Computed values

| Formula | Space group | System | Method | Remark | Work function φ [eV] | observed |
|---|---|---|---|---|---|---|
| Al$_{3}$Ta (tantalum trialuminide) | I4/mmm | (100) facet, axes: 3.8 × 3.8 × 8.6 Å | r2SCAN+rVV10//rev-vdW-DF2 | not checked against measurements | 4.45 | Al3Ta (phase not stated): work function 3 eV (1500 K, approximate) |
| RuAl (ruthenium monoaluminide) | Pm$\bar{3}$m | (3 3 $\bar{1}$) face, unreconstructed, vicinal to (110), second lowest-energy edge termination in PBEsol at midway chemical potentials, whose least coordinated atom is Ru with 7 neighbours, with 0.5 fewer Al atoms per period than the crystal and its terraces would have | RPBE on rescaled PBEsol geometries | not checked against measurements | 4.57 | - |
| RhSi | Pnma | (101) surface, outer planes as cut: Si/Rh2/Rh2/Si at depths of 0.0/0.2/1.9/2.2 Å, axes: 5.6 × 3.1 × 6.4 Å | RPBE//rev-vdW-DF2 | not checked against measurements | 4.32 | - |
| Ir(110)-(1×2), with missing rows | - | - | r2SCAN+rVV10 | - | 5.29 | - |
| Rh$_{2}$Si | Pnma | (110) facet, outer planes as cut: Si/Rh/Rh/Rh at depths of 0.0/0.2/0.6/0.8 Å, axes: 5.5 × 3.9 × 7.4 Å | r2SCAN+rVV10//rev-vdW-DF2 | not checked against measurements | 4.81 | - |
| Ti(0001) under 3% of biaxial compression | - | - | PBEsol | the program warned about an electronic state; the clean slab's structure differs between functionals | 4.47 | - |
| NbSi$_{2}$ (niobium disilicide) | P6$_{4}$22 | (0001) facet | rev-vdW-DF2 | not checked against measurements | 4.31 | NbSi2 (P6222): work function 4.19 eV (298 K) |
| TiN (titanium(III) nitride) | Fm$\bar{3}$m | (223) facet, unreconstructed, vicinal to N-ended (111), second lowest-energy edge termination in PBEsol at midway chemical potentials, whose least coordinated atom is Ti with 3 neighbours, with 1.3 fewer N atoms per period than the crystal and its terraces would have | r2SCAN+rVV10 on rescaled PBEsol geometries | not checked against measurements; run without spin, though a magnetic state lies lower | 4.97 | TiN (Fm-3m): work function 3.9 eV (device electrode) |
| Ru (10$\bar{1}$0) | - | - | RPBE | the program warned about an electronic state; the slab's magnetism may be an artefact | 4.57 | - |
| adsorbate-free Cu(111) | - | - | PBEsol on r2SCAN+rVV10 geometries | - | 4.92 | - |
| Ni$_{2}$Al$_{3}$ | P$\bar{3}$m1 | (11$\bar{2}$1) facet, outer planes as cut: Ni/Al/Ni/Al at depths of 0.0/0.3/0.5/0.9 Å, axes: 4.0 × 4.0 × 4.9 Å | optB88-vdW//rev-vdW-DF2 | not checked against measurements | 4.61 | - |
| Rh(111) with Si in a quarter of its top layer | - | - | r2SCAN+rVV10 | the slab's magnetism may be an artefact; the added element's arrangement is assumed | 5.07 | - |